Compound & Symmetry & Case & Functional & Remark & Result \\
\hline
HgV$_2$O$_6$ & #12 & - & r2SCAN meta-GGA & - & formation energy per atom -2.05 eV per atom \\
CuZn$_3$Te$_4$ & #215 & biaxial ε$_∥$ = -1%, (110) plane & r2SCAN meta-GGA & - & average volume per atom 27.2 Å^3/atom \\
ordered ZnS$_{0.5}$Se$_{0.25}$Te$_{0.25}$ & #12 & - & TM & doubtful: it includes the strain energy of another functional's geometry & formation energy per atom -0.39 eV per atom \\
Cu$_2$CdSnSeTe$_3$ & #8 & uniaxial [010] strain of -3% & DFT-LDA & - & DOS within ~0.2 eV of E$_F$ 0.067 states/eV per atom; strain energy per atom 5.122 meV/atom; axial stress under uniaxial loading (tensile positive) -1.954 GPa \\
Al$_2$B$_4$N$_5$P & #146 & - & r2SCAN meta-GGA & - & average volume per atom 8.8 Å^3/atom \\
RbKMgGeO$_4$ & #82 & - & r2SCAN meta-GGA & - & calculated band-gap energy 4.22 eV \\
K2PbBi2 & Ibam & - & vdW-DF2 & - & DOS within ~0.4 eV of E$_F$ 0.819 states/eV per atom \\
Ge3Si2 & R-3m & +3% biaxial strain in the (0001) plane & PET-OMAD-S (machine-learned potential) & - & lowest Γ-point phonon frequency excluding acoustic modes (imaginary reported as negative) 50.82 cm^-1 \\
chalcopyrite MgGeP$_2$ & - & - & DFT (PBEsol) & - & lowest Γ-point phonon frequency excluding acoustic modes (imaginary reported as negative) 99.18 cm^-1 \\
ZnTiIrGa & #216 & - & HSE06 hybrid DFT & - & crystal density 10.85 g/cm³; average distance from each atom to its closest neighbor 2.652 Å; unit-cell parameter a 6.123 Å; average distance from the Zn site to its 8 nearest neighbors 2.652 Å \\
BiGaTe$_3$ & #36 & - & r2SCAN+D3(BJ) & - & average volume per atom 34.8 Å^3/atom \\
MgTl$_2$SiS$_4$ & #121 & - & DFT (PBEsol) & - & calculated minimum direct band gap 0.762 eV \\
Cd2Au3Si & R-3m & on the lattice of Cd2Ni3Si & r2SCAN meta-GGA & - & average distance from each atom to its closest neighbor 2.452 Å; average distance from the Au site to its 12 nearest neighbors 2.646 Å \\
ordered Hf$_{0.5}$Ti$_{0.5}$SiO$_4$ & #21 & uniaxial [010] strain of -1.5% & r2SCAN+D3(BJ)-ATM & - & average volume per atom 10.5 Å^3/atom \\
Mo6Mn4CoPd & I4/mmm & - & PET-OMat-S (machine-learned potential) & without LO-TO splitting & ω$_{max}$(Γ) 317 cm^-1 \\
Cs3RbAg2P2 & Pm & - & DFT (PBEsol) & - & S-wave velocity of the polycrystalline material 1.284 km s⁻¹; θ$_D$^el 134.2 K \\